Relaxed structures from a DFT study of the gas-phase ligand exchange HfCl4 + Ga(CH3)3 → Hf(CH3)Cl3 + Ga(CH3)2Cl

They can include metastable forms and fragments. Learned potentials proposed many of the starting structures.

The products' complex (3 C, 4 Cl, 1 Ga, 9 H and 1 Hf atoms, singlet), relaxed in ωB97X-D3(BJ):
18
pbc="F F F"
Hf -2.214 0.221 0.301
Cl -3.425 1.784 1.561
Cl -4.008 -0.665 -0.921
Cl -0.732 -0.602 -1.604
Cl -0.232 1.79 0.549
Ga 1.224 0.452 -0.774
C 2.009 -0.825 0.472
H 1.234 -1.262 1.118
H 2.757 -0.333 1.112
H 2.506 -1.643 -0.072
C -1.787 -1.308 1.781
H -2.712 -1.589 2.312
H -1.369 -2.214 1.309
H -1.066 -0.931 2.527
C 1.859 1.609 -2.205
H 2.329 1.016 -3.004
H 1.022 2.175 -2.637
H 2.605 2.325 -1.825

An intermediate (3 C, 4 Cl, 1 Ga, 9 H and 1 Hf atoms, singlet), relaxed in ωB97X-D3(BJ):
18
pbc="F F F"
Hf -1.315 -0.288 1.526
Cl -2.161 0.139 -0.812
Cl -2.626 -2.19 1.882
Cl -2.649 1.344 2.534
Cl 0.391 -0.571 3.121
Ga 0.239 0.139 -0.745
C 0.342 1.612 0.643
H 0.135 2.491 0.012
H -0.218 1.824 1.571
H 1.4 1.629 0.946
C 0.36 -1.732 0.026
H 1.42 -1.844 0.304
H -0.194 -2.266 0.817
H 0.161 -2.331 -0.877
C 1.055 0.463 -2.479
H 0.766 -0.319 -3.197
H 0.742 1.438 -2.88
H 2.153 0.463 -2.394
